DFT results

| Formula | Space group | Case | Functional | Remark | Result |
|---|---|---|---|---|---|
| HfZrPtSe₆ | Cm, monoclinic | atomically thin sheet, 1-layer slab | HSE06 | - | computed E_g (direct) 1.312 eV |
| molybdenum tribromide (MoBr₃) | Pmmn, orthorhombic | neutral copper in an interstitial position (Cuᵢ), supercell of 32 atoms | DD-r2SCANH | doubtful: the k-mesh, or the interpolation on it, may be too coarse | computed maximum bandgap in the neighbourhood of the Fermi energy 1.630 eV; M_tot per cell 1 Bohr magnetons |